Q: What does SevenNet-l3i5 (machine-learned potential) give for the (100) face of ordered Hg0.2Zn0.8Se0.8Te0.2 (#44) (8.4 Å film)?
A: The surface energy is 0.26 J m-2.

Task: estimate the DFT (PBEsol) result for the (001) face of Al4Cu (#71) (14.0 Å film).
Answer: work function φ 4.00 eV

Task: estimate the r2SCAN meta-GGA result for Li2Zn2SbP (P-4m2).
Answer: volume per atom 18.3 Å3/atom

Task: estimate the DFT (PBEsol) result for Mo substituting for W in TiWCS (P-6m2) (1 in 8).
Answer: lattice parameter along the a axis 3.167 Å, cell parameter along the c axis 11.36 Å, ⟨d⟩ from the doped site to its 3 NNs 2.126 Å and relative change in mean atomic volume -0.004 %

Q: What does HSEsol give for ordered In0.5Ga0.5S0.75Se0.25 (#6)?
A: The calculated largest eigenvalue gap in the neighborhood of the Fermi level is 2.392 eV and the calculated energy separation between the highest filled and lowest empty states is 2.392 eV.

Q: What does DFT (PBEsol) give for the (11-20) surface of InGaMgO4 (R3m) (6.7 Å film)?
A: The mean NN distance is 1.949 Å, the slab thickness d between the centres of the outermost atoms is 5.277 Å and the shortest interatomic contact is 1.848 Å.

Q: What does MACE-MPA-0 (machine-learned potential) give for the (110) face of half-Heusler HfNiSn (4.3 Å film)?
A: The surface energy is 1.58 J m-2.

Q: What does r2SCAN meta-GGA give for F_N in B1 NZr (1 in 16)?
A: The substitution energy is 0.28 eV.

Task: estimate the DFT (PBEsol) result for a thin (0001)-oriented layer of Mo4Ta (about 14 Å thick ({111} on the underlying cubic axes), with Re for the outermost Mo).
Answer: work function φ 4.58 eV

Q: What does PET-OMAD-S (machine-learned potential) give for neutral In_i in AsGaIn2Sb2 (#156) (24-atom cell, from the pure elements)?
A: The E_form is 1.21 eV.

Q: What does HSE06@PBE give for the (110) surface of 3C-SiC (F-43m) (7.7 Å film, hydrogen-capped)?
A: The ionization potential is 5.71 eV.

Q: What does DFT-LDA give for the (010) face of ordered PtGe0.5Si0.5 (#11) (7.3 Å film)?
A: The work function φ is 4.87 eV.

Task: estimate the DFT (PBE) result for an isolated sheet of SeTeW.
Answer: calculated bandgap 0.00 eV

Task: estimate the SCAN result for the (111) face of CaCl2 (#225) (7.6 Å film).
Answer: ionization potential 7.73 eV

Task: estimate the rVV10 result for Ti2SeS (Imm2) (remark: doubtful: it includes the strain energy of another functional's geometry).
Answer: formation enthalpy -1.21 eV per atom

Task: estimate the PBE+D3(BJ) result for the (0001) surface of hexagonal La2O3 (P-3m1) (18.5 Å film) (remark: doubtful: it includes the strain energy of another functional's geometry).
Answer: surface energy 0.97 J m-2